DFT results

Calculations on a Zn-for-Si substitution (ZnSi) in Si₂N₂O (space group Cmc2₁) (charge 0, spin 1, about C1 symmetry, nucleus: Si with 1 O at 1.61 Å and 3 N at 1.71 to 1.74 Å, 1.74 Å from the atom with the most spin) with DD-PBE0 on HSE06 geometries yield an integrated spin magnetization in the atom's Voronoi volume of 0.002 electrons.
With LAK, we obtain for Cl_O in the TiN(001)/a-HfO₂/TiN(001) stack with 5.2 excess O per nm² (9.6 Å from the electrode's outer plane at interface 1, in the amorphous HfO2, at a site bonded to 4 Hf, 8.6×10¹³ per cm²) (remark: one site in one model; not checked against measurements) a formation energy with the electron reservoir at the electrode Fermi level and Cl₂ and O₂ molecules as the atomic reservoirs of 4.49 eV.
With RPBE on rescaled r2SCAN geometries, we obtain for a free-standing 0.22 nm thick (111) film of Rh (space group Fm-3m) (1 atomic layer) a largest atomic moment, m_max of 1.24 μ_B and a sum of local magnetic moments per 1-atom cell of 1.24 μ_B.
With optB88-vdW//rev-vdW-DF2, we obtain for CH₃O* → HCHO* + H* on Ni/Si-terminated NiSi(111) (remark: not checked against measurements) a ΔEr (each adsorbed species calculated separately) of -0.12 eV.
With LDA, we obtain for wurtzite AlN with Mg on 16.7% of the cation sites and Si on 16.7% of the cation sites ((0001) film at -1% biaxial strain, one quasi-random Al32Mg8Si8N48 cell) (remark: not checked against measurements) an ε11^S (static, ⊥ c) of 8.24 and a c-axis static dielectric constant, strain-clamped of 9.60.
Calculations on HfO₂ in the monoclinic P21/c phase (stress-free) with PBEsol (remark: not checked against measurements) yield an average high-frequency dielectric constant ε∞ of 4.95.
With HSE06 on r2SCAN geometries, we obtain for an O atom (bonded to 2 In and 1 Zn at 1.97 to 2.21 Å) in amorphous InZnO_x (In/Zn = 2/1) (defect-free, quenched sample 1) (remark: such values missed their lab check; a learned potential made the glass) a ¹⁷O quadrupole coupling constant (C_Q) of -2.21 MHz.
Calculations on a full inhibitor layer of ethanol (bound by EtOH + OH* → C2H5O* + H2O) on a-Ta₂O₅ with an OH site density of 4.7 sites/nm² (1.27 nm² cell, 4.7 molecules per nm²) with r2SCAN+rVV10 (remark: one patch of a glass that a learned potential made; the slab has a lower form) yield a highest occupied level of the slab relative to vacuum of -5.90 eV and a vacuum-referenced conduction band minimum (CBM) of the slab of -2.27 eV.
Calculations on an isolated pair of neutral Mg and Y atoms (lowest electronic state found) with scalar-relativistic r2SCAN yield an excitation energy from the lowest to the next electron configuration found at 0.9 Å of 0.31 eV, an excitation energy from the lowest to the next electron configuration found at 1 Å of 0.35 eV, an excitation energy from the lowest to the next electron configuration found at 1.1 Å of 0.18 eV, an excitation energy from the lowest to the next electron configuration found at 1.2 Å of 0.52 eV, an excitation energy from the lowest to the next electron configuration found at 1.3 Å of 0.67 eV and an excitation energy from the lowest to the next electron configuration found at 1.4 Å of 0.37 eV.
With PBE0-D3(BJ)//ωB97X-D3(BJ), we obtain for the gas-phase dissociation Rh(C5Me5)(CO) → Rh(C5Me5) + CO (remark: not checked against measurements; a ground state's spin is unsure) a bond dissociation energy at 0 K of 2.20 eV.
Calculations on [Ti(H₃SiO₄)(OH)₂(H₂O)₃]⁺ dissolved in water (octahedral, singlet, ligand bound by 1 O, protonated at O ×3; ligand, in any protonation state: silicate) with ωB97M-V/SMD//B3LYP-D4 with 12 explicit outer waters yield a combined IAO charge of all outer-sphere H2O molecules of 0.50 e.
Calculations on the gas-phase silylation MoCl4 + SiH2Cl2 → Mo(SiHCl2)Cl3 + HCl with ωB97X-D3(BJ) yield a length of the newly formed Mo–Si bond in the first product of 2.44 Å, a Mayer's bond order for the new molybdenum-silicon bond in the first-listed product of 1.02, a Hirshfeld charge q(Mo) in the first product of 0.49 e, a newly formed H–Cl bond distance in product 2 of 1.28 Å and a Mayer bond order of the new H-Cl bond in the second product of 0.99.